Computed values

## (101)-oriented alpha-cristobalite SiO$_{2}$ with a silanol number of 4.9 OH/nm2 (all single silanols), reaction O-WCl5* + H2O → O-WCl4(OH)* + HCl (co-reactant's ligand exchange; following O-H* + WCl6 → O-WCl5* + HCl; the grafted W is bonded to one O of the surface), 1.63 nm² supercell
HSE06-D3(BJ)//r²SCAN+rVV10 with a ωB97M-V cluster correction results
remark: not checked against measurements
E$_{ads}$ before reaction (negative = bound): -0.77 eV
energy of reaction ΔE$_{r}$ (reactants and products both separated): -0.24 eV
reaction energy ΔE$_{r}$ before product desorption, referenced to the separated reactants: -0.50 eV
volatile by-product desorption energy: 0.25 eV

## Si(100)-(2×1), with one NH2 and one H on each dimer, and every NH2 on the same side of the row, reaction N-H* + ZrCp(NMe2)3 → N-Zr(C5H5)(NMe2)2* + HNMe2 (first ligand exchange), 1.18 nm² cell
RPBE//r²SCAN+rVV10 results
remark: not checked against measurements
E$_{ads}$ before reaction (negative = bound): 0.45 eV
energy of reaction ΔE$_{r}$ (reactants and products both separated): 0.21 eV
reaction energy ΔE$_{r}$ before product desorption, referenced to the separated reactants: 1.21 eV
volatile by-product desorption energy: -1.00 eV

## Ge(100)(2×1) with two H atoms per dimer (one on each Ge), etch step (*Ge)2(*GeH)Ge• + CCl4(g) → (*Ge)2(*GeH)GeCl + CCl3(g) (the dangling bond taking Cl from CCl4), 1.28 nm² surface cell
RPBE//r²SCAN+rVV10 results
remark: not checked against measurements
E$_{ads}$ of the reactant (negative if bound): 0.13 eV
energy of reaction for infinitely separated reactants and products: -0.79 eV
reaction energy before product desorption (relative to isolated reactants): -0.63 eV
desorption energy E$_{des}$ of the volatile product: -0.16 eV